1. Mo3Se8W in Pmm2: DFT-LDA computed band gap 0.7 eV
2. MgO2Sn in P4mm: PBE+D3(BJ) computed band gap 1.5 eV
3. AgAsO3 in C2/c, [100], [010] shear strain component = +3.6%: PBE0@PBE computed minimum direct band gap 3.060 eV
4. In2GaAl2As5 in R3m, -3% biaxial strain in the (11-20) plane: CHGNet 0.3.0 (machine-learned potential) E_strain 6.133 meV atom⁻¹, direction-averaged in-plane stress σip (positive for tension) -1.274 GPa
5. Ba2CrNiO6 in P4/mmm: PET-OMat-S (machine-learned potential) (remark: doubtful: it relaxed to a cell whose proportions differ from the given one's by over 8%) elastic stiffness c44 79.84 GPa
6. SSe7Sn2W2 in P3m1: GGA-PBE (remark: doubtful: it includes the strain energy of another functional's geometry) ΔHf -0.2 eV per atom
7. In2GaBN4 in Pm: GGA-PBEsol computed minimum direct band gap 0.700 eV
8. Pb2S3Sn in I4/mmm, uniaxial strain ε = -1.5% along [001]: DFT-LDA V/N 24 Å³/atom
9. KIn2Ga in F-43m: GGA-PBEsol (remark: without LO-TO splitting) highest-frequency Γ mode without LO–TO splitting 171 cm⁻¹
10. N2TiZr in P4/mmm, at p = 1.5 GPa: GGA-PBEsol lowest zone-centre optic mode frequency (negative when imaginary) 226.8 cm⁻¹
11. Br5Cl3HfTi in P1, (001) in-plane biaxial strain of -1.5%: PET-OMAD-S+D3(BJ) (machine-learned potential) V/N 26 Å³/atom
12. TiMo2NbSi4 in Pmm2: PET-MAD-S 1.6 (machine-learned potential) (remark: without LO-TO splitting) highest-frequency Γ mode without LO–TO splitting 413 cm⁻¹
13. Sn in Fm-3m, -1.2% uniaxial strain along [111]: PET-MAD-S 1.6 (machine-learned potential) E_strain 0.462 meV atom⁻¹, uniaxial stress (+ tensile, − compressive) -0.401 GPa
14. B2 MoW: GGA-PBEsol V/N 15 Å³/atom
15. In3AlO6 in R3: PBE+D3(BJ) computed minimum direct band gap 1.596 eV
16. AsBiCaMn in I4/mmm, (001) in-plane biaxial strain of +4.5%: GGA-PBE lattice parameter a 4.530 angstrom, c lattice constant 20.18 angstrom, crystallographic density Dx 6.076 g cm⁻³, average nearest-neighbor distance 2.932 angstrom, min. Ca–1NN distance 3.353 angstrom, first-shell Ca bond distance (max.) 3.429 angstrom